DFT results

When the reaction O-H* + MoOCl4 → O-MoOCl3* + HCl (first ligand exchange) on α-cristobalite SiO2(101) with 4.9 single silanols per nm² (1.63 nm² cell) is calculated with r2SCAN+rVV10, the Bader partial charge of the reacting oxygen atom at the transition state is -1.39 e, the Bader partial charge of the reacting hydrogen atom at the transition state is 0.54 e, the Bader partial charge of the reacting molybdenum atom at the transition state is 2.47 e and the Bader partial charge of the reacting chlorine atom at the transition state is -0.61 e.
When the gas-phase dissociative ionization e⁻ + ZnMe(dmae) → ZnMe + dmae⁺ (rearranged) + 2 e⁻ (dmae: 2-dimethylaminoethoxo) is calculated with B2GP-PLYP-D3(BJ)//ωB97X-D3(BJ) (remark: not checked against measurements), the thermochemical reaction threshold ΔE(0 K) is 9.05 eV.
We ran rev-vdW-DF2 with spin-orbit coupling on 3L-WSe₂ in the AbA/BcB/CaC configuration (anion positions in capital letters, lowest atomic plane first) (remark: not checked against measurements) and found that its atom-averaged electrostatic potential of layer 2 minus that of layer 1 (counting from the bottom) is -42.4 mV and its atom-averaged electrostatic potential of layer 3 minus that of layer 2 (counting from the bottom) is -61.3 mV.
When the surface reaction CCHCCHC_ads → CHCCHC_ads + C_ads over Ru(101̄1) is calculated with RPBE//rev-vdW-DF2 (remark: not checked against measurements), the reaction energy E_rxn, non-interacting separate adsorbates is -0.72 eV.
We ran B2GP-PLYP-D3(BJ)//ωB97X-D3(BJ) on the electron-induced ion-pair dissociation of gaseous AlCl₂(NiPr₂) into the AlCl₂⁻ anion and a rearranged NiPr₂⁺ cation (remark: not checked against measurements) and found that its thermochemical reaction threshold ΔE(0 K) is 6.77 eV.
When the (101) symmetric tilt grain boundary about the [010] axis in θ-CuAl₂, with P replacing Al (1.08 at/nm² of solute) is calculated with PBEsol + Landauer transport (remark: the same calculation in r2SCAN missed its lab check on pure metals' clean boundaries; a lower structure of the clean boundary exists; may not be converged), the added area-specific resistance vs. the undoped boundary is 0.090 fΩ m², the RA is 0.728 fΩ m², the average reflection probability R is 42.4 % and the specific Landauer conductance (per unit area) is 0.5826 ×10¹⁵ S/m².
When a Pd-on-Hf substitution (Pd_Hf) in monoclinic hafnium dioxide (P2₁/c, no. 14) (spin magnetic moments of 1 and 0 μB in charge states +1 and 0, respectively) is calculated with HISS (remark: such values missed their lab check), the relaxation energy in charge state +1, from the equilibrium geometry of charge state 0 is 1.17 eV, the SHR in charge state +1, from the geometry of charge state 0 is 39, the effective phonon energy at charge +1, +1/0 configuration coordinate is 25 meV, the relaxation energy in charge state 0, from the equilibrium geometry of charge state +1 is 1.15 eV, the SHR in charge state 0, from the geometry of charge state +1 is 36 and the effective phonon energy at charge 0, +1/0 configuration coordinate is 27 meV.
When an O atom (bonded to 2 In and 1 Ga; 2.60 Å from the defect) at interstitial H (charge -1; as H on metal; nearest metals Zn at 1.7 Å, Ga at 1.8 Å, In at 2.6 Å, Ga at 3.2 Å and Zn at 3.2 Å) in amorphous In-Ga-Zn oxide (In:Ga:Zn = 3:1:2) is calculated with LAK on r2SCAN geometries (remark: such values missed their lab check; a learned potential made the glass; usually not the lowest form at this charge), the ¹⁷O QCC (C_Q) is 5.24 MHz.
We ran r2SCAN+rVV10 on the reaction F* + MoOCl4 → Cl* + MoOFCl3 on amorphous Al₂O₃ with a surface F density of 7.2 nm⁻² (1.11 nm² of surface per supercell) (remark: one patch of a glass that a learned potential made; the slab has a lower form) and found that its dTS(Mo–F) of the bond formed in the reaction is 2.07 angstrom, its dTS(Cl–Al) of the bond formed in the reaction is 2.21 angstrom, its dTS(Mo–Cl) of the bond cleaved in the reaction is 3.27 angstrom, its dTS(F–Al) of the bond cleaved in the reaction is 1.85 angstrom, its lower limit on the imaginary-mode wavenumber at the TS is 78 cm-1 and its ZPE(TS) − ZPE(separated reactants) is 0.03 eV.
We ran ωB97X-D3(BJ) on the gas-phase reaction CH3CH2OH + SiCl(OSiH3)3 → HCl + Si(OSiH3)3(OCH2CH3) (second reactant: a molecular model of a chloride; surface modeled: silica) and found that its ΔSr(T = 298 K, P = 1 bar) is -43.4 J/(mol K) and its zero-point energy correction to the reaction enthalpy is -8.1 kJ/mol.
When the reaction Si-CH3 + NH3 → Si-NH2 + CH4 of one molecule with one Si-CH3 bond in porous organosilicate glass (SiCOH) with two methyl groups to three Si (modelled as Si27C18O45H54) (at one 1.84 Å bond picked for a low transition state and for a low product, with the attacked Si bonded to 3 O and 1 C, and the leaving C to 3 H and 1 Si at angles of 111°, 111° and 111° to the bond) is calculated with PBE0-D3(BJ) on r2SCAN+rVV10 geometries (remark: the same calculation in r2SCAN+rVV10 missed its lab check on reaction energies; the glass is a bond-switching model), the final-state energy relative to the free reactant molecule and pristine glass (by-product in the gas phase, negative if exoergic) is -0.71 eV.
We ran LAK on r2SCAN geometries on a Ga atom (neighbours O at 1.80, 1.83, 1.86 and 1.87 Å; nearest metal Zn at 2.92 Å; 2.41 Å from the defect) at interstitial H (charge +1; as a hydroxyl; nearest metals Ga at 2.4 Å, In at 2.7 Å, Ga at 2.8 Å, Zn at 2.9 Å and Ga at 2.9 Å) in amorphous InGaZnO4 of low density (5.53 g/cm³) (remark: such values missed their lab check; a learned potential made the glass) and found that its C_Q (e²qQ/h) of ⁷¹Ga is -16.5 MHz and its quadrupole asymmetry parameter η is 0.87.